Computed values

- gaseous Nb(NtBu)F, name: (tert-butylimido)fluoroniobium: binary-encounter-Bethe (BEB) theory on G0W0 levels//ωB97X-D3(BJ) (remark: not checked against measurements) σ$_{ion}$ (total, electron impact, 50 eV) 19.8 Å², σ$_{ion}$ (total, electron impact, 70 eV) 20.9 Å², σ$_{ion}$ (total, electron impact, 100 eV) 20.4 Å², σ$_{ion}$ (total, electron impact, 200 eV) 16.3 Å², σ$_{ion}$ (total, electron impact, 500 eV) 9.66 Å², σ$_{ion}$ (total, electron impact, 1000 eV) 5.88 Å²
- an extra Co atom in amorphous GeO2, Fermi level at mid-gap: HSE06 on r²SCAN geometries (remark: not checked against measurements; a learned potential made the glass) ground-state charge state 2 e